DFT results

TiIrGe [Pnma]
functional: r2SCAN meta-GGA
magnetization M: 0.0 μB per atom

BiAuO3 [Pnma, no. 62]
functional: r2SCAN meta-GGA
Debye velocity vD: 1.92 km/s
longitudinal sound velocity along the fastest direction: 3.51 km/s
min. single-crystal sound speed (all directions): 1.09 km/s
polycrystalline specific acoustic impedance ρv_L: 27.9 MRayl
Cahill's glass limit of the phonon thermal conductivity at 300 K: 0.55 W/(m·K)

NaAlSi [P4/nmm, no. 129]
functional: r2SCAN+rVV10
calculated density: 2.12 g/cc
energy relative to competing phases: -100 meV atom⁻¹
atomisation energy per atom: 3.37 eV/atom
electronic DOS g(EF): 0.12 per eV per atom

LaP3O9 [C2/c]
functional: r2SCAN meta-GGA
heat of formation: -2.7 eV/atom

CsRu2Sb2 [I4/mmm, no. 139]
functional: r2SCAN meta-GGA
width of the spectral range with hyperbolic behavior: 0.05 eV
C* (CIE L*C*h): 9
CIELAB lightness: 74
CIE a*: -6
CIE b*: 7
lowest plasma energy ħω_p over all polarisations: 1.03 eV

Sm3NbO7 [Ama2, no. 40]
functional: r2SCAN meta-GGA
electronic part of the relative permittivity (εel): 4.53
lowest optical phonon frequency at Γ: 57 cm⁻¹
maximum zone-center phonon frequency with LO-TO splitting: 828 cm⁻¹
average frequency ω_avg of the polar lattice vibrations: 117 cm⁻¹

Na3LuF6 [P21/m]
functional: r2SCAN meta-GGA
calculated density: 4.78 g/cc
energy relative to competing phases: 28 meV atom⁻¹
atomisation energy per atom: 4.81 eV/atom

NbSbS2 [P63/mmc, no. 194]
functional: vdW-DF-cx
volume per atom: 20 Å^3/atom

Nb3Ge2 [P4/mbm]
functional: r2SCAN meta-GGA
volume per atom: 17 Å^3/atom

Ag2O [P42/mnm, no. 136]
functional: HSE06 with spin-orbit coupling
E_inv (HSE06, negative for inverted bands): -0.82 eV

CaGa2 [P63/mmc, no. 194]
functional: r2SCAN meta-GGA
phonon-limited resistivity at 300 K along the most conductive direction (r2SCAN): 25.82 uOhm cm
resistivity anisotropy ρ_max/ρ_min (r2SCAN): 2.12
electrical resistivity due to phonon scattering at 77 K, calculated with Ziman's formula and the r2SCAN functional: 4.86 uOhm cm
phonon-limited (1/ρ)(dρ/dT) at T = 300 K from r2SCAN: 0.362 % per K
τ_Drude (300 K, r2SCAN): 42.6 fs
r2SCAN plasma frequency: 1.91 eV

Zr4C3N [Pm-3m, no. 221]
functional: r2SCAN meta-GGA
volume per atom: 13 Å^3/atom